* tetragonal Al₃Hf (space group No. 139), D0_22 structure, 0.2 at.% excess Al: PBEsol + dilute-defect thermodynamics (remark: the same calculation in r2SCAN missed its lab check on diffusion in compounds) effective activation energy at 300 °C of diffusion by the Al vacancy, formation plus migration (along c) 3.88 eV, effective activation energy at 300 °C of diffusion by the Al antisite-vacancy pair, formation plus migration (along c) 4.71 eV, effective activation energy at 300 °C of diffusion by the Hf antisite-vacancy pair, formation plus migration (along c) 7.06 eV, effective activation energy at 300 °C of diffusion by the Al interstitial, formation plus migration (along c) 1.98 eV